* low-density amorphous InGaZnO$_4$ (5.53 g/cm³), O atom (bonded to 1 In, 1 Ga and 1 Zn; 3.92 Å from the defect) at interstitial H (charge -1; as H on metal; nearest metals Ga at 1.6 Å, Zn at 2.0 Å, Ga at 2.6 Å, Zn at 3.1 Å and In at 3.2 Å): HSE06 on r2SCAN geometries (remark: such values missed their lab check; a learned potential made the glass; usually not the lowest form at this charge) nuclear quadrupole coupling constant C_Q of ¹⁷O 5.07 MHz